First-principles data

Pt(100) [Fm$\bar{3}$m] grown on ScVO$_4$(101) [I4$_1$/amd] was studied in r²SCAN+rVV10, where its minimum distance across the interface d$_{min}$ equals 2.15 Å and its potential step due to the interface dipole equals 1.46 eV.
Within r²SCAN+rVV10, a bilayer of SnSe$_2$ (remark: this method failed a lab check: work of separation) is found to have an energy per unit area required to separate the layers of 0.262 J m⁻².
Within r²SCAN with HSE06 band edges, the InGaP$_2$(110)/Pb interface (remark: this method failed a lab check: a barrier's change between two contacts on one III–V crystal; this method failed a lab check: a barrier's change between two nitrides or other such compounds on Si or Ge) is found to have an electron injection barrier of 1.05 eV and a hole injection barrier of 0.683 eV.
Within r²SCAN with HSE06 band edges, Ta$_3$Rh deposited on HfO$_2$ (remark: a learned potential made the glass; doubtful) is found to have a hole injection barrier of 4.01 eV.
Within r²SCAN+rVV10, Mg$_2$Ge(110) [Fm$\bar{3}$m] grown on Ag$_2$SiO$_3$(011) [P2$_1$2$_1$2$_1$] is found to have a work per unit area to separate the interface into two free surfaces of 2.69 J m⁻², a minimum distance across the interface d$_{min}$ of 1.97 Å and a potential step due to the interface dipole of 0.481 eV.
PtSi(101) [Pnma] grown on Cr(111) [Im$\bar{3}$m] was studied in r²SCAN+rVV10, where its work per unit area to separate the interface into two free surfaces equals 3.99 J m⁻², its minimum distance across the interface d$_{min}$ equals 2.42 Å and its contact potential difference (CPD) equals 1.33 eV.
Ru(0001) on ScPO4(100) (zircon structure) was studied in r²SCAN+rVV10 with HSE06 band edges, where its electron injection barrier equals 2.40 eV.
Within r²SCAN+rVV10 with HSE06 band edges, a LiZnP(110) [F$\bar{4}$3m]/TbNiSb(110) [F$\bar{4}$3m] junction (remark: 4f levels left out) is found to have a valence-band offset (LiZnP minus TbNiSb) of -0.530 eV and a conduction-band offset (LiZnP minus TbNiSb) of 0.874 eV.
Within r²SCAN+rVV10 with HSE06 band edges, a film of TaN(10$\bar{1}$0) [P$\bar{6}$m2] on CaAgP(10$\bar{1}$0) [P$\bar{6}$2m] (remark: this method failed a lab check: a barrier's change between two metals on one substrate) is found to have an electron injection barrier of 0.255 eV and a hole injection barrier of -0.113 eV.
Within r²SCAN+rVV10, Ta(110) [Im$\bar{3}$m] grown on GaP(110) [F$\bar{4}$3m] (remark: this method failed a lab check: work of separation) is found to have a work per unit area to separate the interface into two free surfaces of 3.18 J m⁻².
Within r²SCAN+rVV10 with HSE06 band edges, P21/m HfSe3(10-1) on Pn-3m Cu2O(110), fit 2 is found to have a valence-band offset (HfSe$_3$ minus Cu$_2$O) of 0.447 eV and a conduction-band offset (HfSe$_3$ minus Cu$_2$O) of -0.679 eV.
Ba$_3$SnO(100) [Pm$\bar{3}$m] grown on Cu(100) [Fm$\bar{3}$m], fit 2 was studied in r²SCAN+rVV10, where its work per unit area to separate the interface into two free surfaces equals 1.66 J m⁻², its minimum distance across the interface d$_{min}$ equals 3.04 Å and its contact potential difference (CPD) equals -1.99 eV.
a film of PdCoO$_2$(0001) [R$\bar{3}$m] on SnO$_2$(101) [P4$_2$/mnm] was studied in r²SCAN+rVV10 with HSE06 band edges (remark: this method failed a lab check: a barrier's change between two metals on one substrate), where its electron injection barrier equals 0.655 eV and its hole injection barrier equals 2.20 eV.
an AgScO$_2$(0001) [R$\bar{3}$m]/Nb$_2$Se$_9$(010) [P$\bar{1}$] junction was studied in r²SCAN+rVV10 with HSE06 band edges, where its valence-band offset (AgScO$_2$ minus Nb$_2$Se$_9$) equals -0.515 eV and its conduction-band offset (AgScO$_2$ minus Nb$_2$Se$_9$) equals 1.52 eV.
SrIn$_2$P$_2$(0001) [P6$_3$/mmc] grown on Ge$_2$Sb$_2$Te$_5$(0001) [P$\bar{3}$m1] was studied in r²SCAN+rVV10, where its work per unit area to separate the interface into two free surfaces equals 1.01 J m⁻², its minimum distance across the interface d$_{min}$ equals 3.28 Å and its potential step due to the interface dipole equals -0.0240 eV.
Within r²SCAN+rVV10, TbTe(100) [Fm$\bar{3}$m] grown on GaAs(110) [F$\bar{4}$3m] (remark: this method failed a lab check: work of separation) is found to have a work per unit area to separate the interface into two free surfaces of 0.972 J m⁻².
Within r²SCAN+rVV10 with HSE06 band edges, a CdSe(100) [F$\bar{4}$3m]/SrTiN$_2$(001) [P4/nmm] junction is found to have a valence-band offset (CdSe minus SrTiN$_2$) of -0.703 eV and a conduction-band offset (CdSe minus SrTiN$_2$) of -1.23 eV.
TaS$_2$(0001) [P6$_3$/mmc] grown on CeO$_2$(111) [Fm$\bar{3}$m] was studied in r²SCAN+rVV10 (remark: this method failed a lab check: work of separation), where its work per unit area to separate the interface into two free surfaces equals 0.374 J m⁻².
Within r²SCAN+rVV10, I-42d CuBS2(110) on I4/mmm Na2HgO2(001), fit 2 is found to have a work per unit area to separate the interface into two free surfaces of 0.252 J m⁻², a minimum distance across the interface d$_{min}$ of 2.77 Å and a potential step due to the interface dipole of 0.446 eV.
Within r²SCAN+rVV10 with HSE06 band edges, a La$_2$O$_2$Se(0001) [P$\bar{3}$m1]/HfO$_2$(111) [Fm$\bar{3}$m] junction is found to have a valence-band offset (La$_2$O$_2$Se minus HfO$_2$) of 1.55 eV and a conduction-band offset (La$_2$O$_2$Se minus HfO$_2$) of -0.619 eV.
B(11$\bar{2}$0) [R$\bar{3}$m] grown on GeO$_2$(10$\bar{1}$1) [P3$_1$21] was studied in r²SCAN+rVV10, where its minimum distance across the interface d$_{min}$ equals 1.41 Å and its potential step due to the interface dipole equals -0.00388 eV.
Ti$_2$AlN(0001) [P6$_3$/mmc] grown on GaTe(20$\bar{1}$) [C2/m] was studied in r²SCAN+rVV10 (remark: this method failed a lab check: work of separation), where its work per unit area to separate the interface into two free surfaces equals 2.13 J m⁻².
Experimentally, the interface of Ge with HfO2 has a valence band offset of 3 eV (Ge's edge is the higher, film, oxide grown by MOCVD, internal photoemission) and a conduction band offset of 2 eV (HfO2's edge is the higher, film, MOCVD oxide, internal photoemission). a HfO$_2$(111) [Fm$\bar{3}$m]/Ge(111) [Fd$\bar{3}$m] junction was studied in r²SCAN+rVV10 with HSE06 band edges, where its valence-band offset (HfO$_2$ minus Ge) equals -3.44 eV and its conduction-band offset (HfO$_2$ minus Ge) equals 1.32 eV.
Within r²SCAN+rVV10, Ca$_3$WO$_6$(001) [P2$_1$/c] grown on InGa$_3$N$_4$(010) [Cm] [wurtzite (11-20)] is found to have a work per unit area to separate the interface into two free surfaces of 2.30 J m⁻², a minimum distance across the interface d$_{min}$ of 1.94 Å and a potential step due to the interface dipole of -2.67 eV.